According to rev-vdW-DF2 with HSE06 band edges, C on Si's site in HfSiO4 [I41/amd] (with the pure elements as reservoirs) (remark: not checked against measurements) has a midgap formation energy of 5.71 eV and a ground-state defect charge for E$_F$ − E$_V$ = E$_g$/2 of 0.00 e.
At the r²SCAN with HSE06 band edges level, bromine on the oxygen site (BrO) in α-NbO$_2$ (site 16f (3 Nb, ⟨d⟩ = 2.04 Å), chemical potentials of the pure elements) (remark: a lower state may be missing; not converged with the cell's size; not checked against measurements) shows a midgap formation energy of 5.36 eV and a ground-state defect charge for E$_F$ − E$_V$ = E$_g$/2 of 1 e.
According to HSE, copper at an interstitial site ($\mathrm{Cu_{i}}$) in monoclinic As$_2$Se$_3$ [P2$_1$/c] (Δμ$_i$ = 0 for all elements, relative to the elemental phases) (remark: a lower state may be missing; not checked against measurements) has a midgap formation energy of 0.11 eV, a ground-state defect charge for E$_F$ − E$_V$ = E$_g$/2 of 1 e, an E$_f$(q = +1, E$_F$ = E$_{VBM}$) of -0.92 eV and an E$_f$(q = -1, E$_F$ = E$_{VBM}$) of 2.54 eV.
At the HSE level, fluorine at an interstitial site ($\mathrm{F_{i}}$) in orthorhombic Ta$_3$N$_5$ (Δμ$_i$ = 0 for all elements, relative to the elemental phases) (remark: a lower state may be missing; the guest may have taken a host atom's site; not checked against measurements) shows a midgap formation energy of -1.92 eV, a ground-state defect charge for E$_F$ − E$_V$ = E$_g$/2 of 1 e, an E$_f$(q = +3, E$_F$ = E$_{VBM}$) of -4.86 eV and an E$_f$(q = +1, E$_F$ = E$_{VBM}$) of -3.06 eV.
At the r²SCAN with HSE06 band edges level, lanthanum on the niobium site (LaNb) in ferroelectric LiNbO$_3$ (growth conditions chosen to minimise the dopant's formation energy, chemical potentials of -8.41 eV (La) and -7.72 eV (Nb) referenced to the elements) (remark: not converged with the cell's size; not checked against measurements) shows a midgap formation energy of 2.94 eV.
According to r²SCAN with HSE06 band edges, boron on the oxygen site (BO) in t-ZrO$_2$ (Δμ$_i$ = 0 for all elements, relative to the elemental phases) (remark: an unsure finite-size correction; not checked against measurements) has a midgap formation energy of 0.48 eV and a ground-state defect charge for E$_F$ − E$_V$ = E$_g$/2 of 5 e.
According to HSE, tungsten on the zirconium site (WZr) in triclinic ordered Hf$_{0.5}$Zr$_{0.5}$O$_2$ [P$\bar{1}$] (atomically ordered alloy, each species in equilibrium with its pure elemental phase) (remark: a hybrid suits this metal reservoir poorly; not checked against measurements) has a midgap formation energy of 5.21 eV, a ground-state defect charge for E$_F$ − E$_V$ = E$_g$/2 of 2 e, an E$_f$(q = +2, E$_F$ = E$_{VBM}$) of -0.24 eV, an E$_f$(q = +1, E$_F$ = E$_{VBM}$) of 2.59 eV, an E$_f$(q = 0, E$_F$ = E$_{VBM}$) of 6.11 eV and an E$_f$(q = -1, E$_F$ = E$_{VBM}$) of 11.34 eV.
According to HSE, nickel at an interstitial site ($\mathrm{Ni_{i}}$) in cubic BAs [F$\bar{4}$3m] (Δμ$_i$ = 0 for all elements, relative to the elemental phases) (remark: a lower state may be missing; a hybrid suits this metal reservoir poorly; not checked against measurements) has a midgap formation energy of 2.40 eV, a ground-state defect charge for E$_F$ − E$_V$ = E$_g$/2 of 0.00 e, an E$_f$(q = +1, E$_F$ = E$_{VBM}$) of 2.12 eV and an E$_f$(q = 0, E$_F$ = E$_{VBM}$) of 2.40 eV.